Calculated properties

ordered Ba0.5Sr1.5MgSb1.5As0.5 (Cm, No. 8) was studied in PBEsol (remark: doubtful), where its relative permittivity ε_r (electronic contribution, averaged over directions) equals 10.09 and its directionally averaged long-wavelength refractive index equals 3.176. Within EAM (force field), Ag10PtAu intermetallic (Fmmm, No. 69) (under biaxial strain of +3% in the (100) plane) (remark: without LO-TO splitting) is found to have a highest-frequency Γ mode without LO–TO splitting of 185 cm^-1. Within PBEsol, KAgHfF6 (potassium silver hafnium fluoride) (P312, No. 149) is found to have a conduction-band effective mass of 0.70 m0. Within mBEEF, Si3Ge2Sn (P3m1) (remark: doubtful: the gap is so narrow that the bands may be crossed or inverted) is found to have a theoretical lowest direct bandgap of 0.132 eV. Hf5Mo intermetallic (Cmmm, No. 65) was studied in PBEsol+DMFT, where its largest paramagnetic-state d-shell local moment at long times equals 0.111 Bohr magnetons, its maximum instantaneous local moment of a d shell equals 1.697 Bohr magnetons and its quasiparticle mass enhancement equals 1.021. WPt2Al intermetallic (P4/mmm, No. 123) was studied in PBEsol, where its density of states within about 0.2 eV of the Fermi energy equals 0.666 states/eV per atom, its mean Fermi velocity ⟨v_F⟩ equals 4.327 10⁵ m/s, its Voigt–Reuss–Hill shear modulus equals 99.36 GPa, its Hill-averaged Young's modulus equals 264.3 GPa, its elastic stiffness coefficient c11 equals 475.5 GPa and its elastic stiffness coefficient c12 equals 98.89 GPa. Within HSE06, Fe3PbGe2 (iron lead germanide) (P-6m2, No. 187) (lattice fixed to that of Fe3Sn2Pb) is found to have a density of states within about 0.2 eV of the Fermi energy of 0.298 states/eV per atom, a spin polarization near the Fermi level of -1.42 % and a maximum local spin moment of 3.198 Bohr magnetons. Within rev-vdW-DF2, CaThIBr5 (P1, No. 1) is found to have a conduction-band effective mass of 1.58 m0.